When TlInCl2 [Amm2] is calculated with r2SCAN+rVV10, the density is 5.61 g/cm³, the energy above competing phases is 26 meV/atom and the cohesive energy is 3.01 eV/atom.

When BaCd₂As₂ [P3̄m1, trigonal] is calculated with r2SCAN+rVV10, the density is 6.24 g/cm³, the energy above competing phases is 14 meV/atom and the cohesive energy is 2.99 eV/atom.

When Sr₂Mg₃Zn [P6₃/mmc, hexagonal] is calculated with r²SCAN, the density is 3.04 g/cm³, the energy above competing phases is 25 meV/atom, the cohesive energy is 1.82 eV/atom and the states at Fermi level is 0.56 per eV per atom.

When YbGa₂ [Fd3̄m, cubic] is calculated with r²SCAN, the density is 8.93 g/cm³, the cohesive energy is 3.13 eV/atom and the states at Fermi level is 0.717 per eV per atom.

When KLi2As [Pmmn] is calculated with GGA-PBE, the density is 2.23 g/cm³, the energy above competing phases is -8 meV/atom and the cohesive energy is 2.36 eV/atom.

When YHf₃S₆ [C2/m, monoclinic] is calculated with r²SCAN, the density is 6.30 g/cm³, the energy above competing phases is 7 meV/atom, the cohesive energy is 6.02 eV/atom and the states at Fermi level is 0.41 per eV per atom.

We ran r2SCAN+rVV10 on anti-K2NiF4-type Ba₄Bi₂O and found that its density is 6.33 g/cm³, its energy above competing phases is -60 meV/atom and its cohesive energy is 4.13 eV/atom.

When CsVF6 [R-3] is calculated with r²SCAN, the density is 3.64 g/cm³, the energy above competing phases is -150 meV/atom and the cohesive energy is 4.44 eV/atom.

When Li₆ZnSi₃ [P6̄m2, hexagonal] is calculated with r2SCAN+rVV10, the density is 1.98 g/cm³, the energy above competing phases is 48 meV/atom, the cohesive energy is 2.82 eV/atom and the states at Fermi level is 0.10 per eV per atom.

We ran r2SCAN+rVV10 on LiTlSb₂ [P4/mmm, tetragonal] and found that its density is 7.49 g/cm³, its cohesive energy is 2.59 eV/atom and its states at Fermi level is 0.297 per eV per atom.

We ran GGA-PBEsol on Na₃Cu₃P₂ [R3̄m, rhombohedral] and found that its density is 3.70 g/cm³.

We ran r²SCAN on HfCu₂ [P6/mmm, hexagonal] and found that its density is 11.44 g/cm³, its cohesive energy is 4.86 eV/atom and its states at Fermi level is 0.41 per eV per atom.

When CsHg2 [Imma] is calculated with GGA-PBEsol, the density is 8.36 g/cm³ and the states at Fermi level is 0.65 per eV per atom.

We ran optB86b-vdW on (NOF₂)(BF₄) [Cm, monoclinic] and found that its density is 2.22 g/cm³ and its energy above competing phases is 54 meV/atom.

When LiBeScN₂ [P3m1, trigonal] is calculated with r²SCAN, the density is 3.38 g/cm³, the energy above competing phases is 164 meV/atom and the cohesive energy is 5.10 eV/atom.

We ran r2SCAN+rVV10 on RbKAu₂I₄ [I222, orthorhombic] and found that its density is 5.47 g/cm³, its energy above competing phases is 46 meV/atom and its cohesive energy is 2.75 eV/atom.

When beta-LiSn is calculated with r²SCAN, the density is 4.93 g/cm³, the energy above competing phases is -20 meV/atom, the cohesive energy is 2.75 eV/atom and the states at Fermi level is 0.24 per eV per atom.

We ran r2SCAN+rVV10 on Na6SeI [Amm2] and found that its density is 2.15 g/cm³, its energy above competing phases is 118 meV/atom, its cohesive energy is 2.09 eV/atom and its states at Fermi level is 0.26 per eV per atom.

We ran GGA-PBEsol on Li₂Rh [P6/mmm, hexagonal] and found that its density is 4.97 g/cm³ and its states at Fermi level is 0.36 per eV per atom.

We ran r2SCAN+rVV10 on AuSe₂Cl [Cmcm, orthorhombic] and found that its density is 7.14 g/cm³, its energy above competing phases is 5 meV/atom, its cohesive energy is 2.88 eV/atom and its states at Fermi level is 0.06 per eV per atom.

We ran r²SCAN on CoRh2IrS6 [R-3] and found that its density is 6.40 g/cm³, its energy above competing phases is 85 meV/atom, its cohesive energy is 4.54 eV/atom and its states at Fermi level is 0.38 per eV per atom.

When YBrF [R3̄m, rhombohedral] is calculated with optB86b-vdW, the density is 4.72 g/cm³.

We ran r2SCAN+rVV10 on Na5LiB2P4 [P21] and found that its density is 1.75 g/cm³, its energy above competing phases is 43 meV/atom and its cohesive energy is 3.32 eV/atom.

We ran r2SCAN+U on nickel orthogermanate [Fd3̄m, cubic] and found that its density is 6.03 g/cm³ and its energy above competing phases is -49 meV/atom.

When LaCoH6 [R-3m] is calculated with r²SCAN, the density is 4.79 g/cm³, the energy above competing phases is 97 meV/atom and the cohesive energy is 3.21 eV/atom.

We ran r2SCAN+rVV10 on thorium tritelluride [Cmcm, orthorhombic] and found that its density is 8.00 g/cm³, its cohesive energy is 4.56 eV/atom and its states at Fermi level is 0.295 per eV per atom. In the lab, ThTe3 (monoclinic, P21/m) shows a density of 7.4 g/cm³ (pycnometric).

We ran r²SCAN on Nb3B4 [Immm] and found that its density is 7.30 g/cm³, its energy above competing phases is -6 meV/atom, its cohesive energy is 7.13 eV/atom and its states at Fermi level is 0.28 per eV per atom. When it is measured, the density is 7.3 g/cm³.

When Ge2TeI2 [R-3m] is calculated with r2SCAN+rVV10, the density is 5.51 g/cm³, the energy above competing phases is 34 meV/atom and the cohesive energy is 2.88 eV/atom.

When KSb [P212121] is calculated with r2SCAN+rVV10, the density is 3.51 g/cm³, the energy above competing phases is -37 meV/atom and the cohesive energy is 2.42 eV/atom. When KSb (P21/c) is measured, the density is 3.52 g/cm³ (X-ray).

When LiIn₃ [I4/mmm, tetragonal] is calculated with r²SCAN, the density is 6.34 g/cm³, the energy above competing phases is 12 meV/atom, the cohesive energy is 2.39 eV/atom and the states at Fermi level is 0.33 per eV per atom.

When Li₆O₂(O₂) [P3₁, trigonal] is calculated with r²SCAN, the density is 2.03 g/cm³ and the cohesive energy is 3.80 eV/atom.

When SrRuBH [P4/nmm, tetragonal] is calculated with r²SCAN, the density is 5.06 g/cm³, the energy above competing phases is 5 meV/atom, the cohesive energy is 4.65 eV/atom and the states at Fermi level is 0.28 per eV per atom.